- α-cristobalite SiO2(101) with 2.4 OSiMe3 and 2.4 OH per nm², recoil ejection of H from the surface, kick along the outward normal to the H atom, which has 1 H-C bond to the surface and is outermost, 1.63 nm² cell at 0 K, one trajectory after a recoil of 5.152 eV: r2SCAN molecular dynamics greatest force pulling the H back 4.49 eV/Å, rise of the H at the greatest force 0.44 Å, angle of its flight from the normal (as the H comes clear) 25 degrees, kinetic energy of its lateral motion (as the H comes clear) 0.05 eV, kinetic energy of the slab (as the H comes clear) 0.24 eV, largest displacement in the slab (as the H comes clear) 1.04 Å
- β-Si3N4(0001) with 6.0 NH2 and 6.0 NH per nm², recoil ejection of H from the surface, kick along the outward normal to the H atom, which has 1 H-N bond to the surface and is outermost, 1.50 nm² cell at 0 K, one trajectory after a recoil of 5.363 eV: r2SCAN molecular dynamics greatest force pulling the H back 5.42 eV/Å, rise of the H at the greatest force 0.44 Å, angle of its flight from the normal (as the H comes clear) 33 degrees, kinetic energy of its lateral motion (as the H comes clear) 0.10 eV, kinetic energy of the slab (as the H comes clear) 0.16 eV, largest displacement in the slab (as the H comes clear) 0.61 Å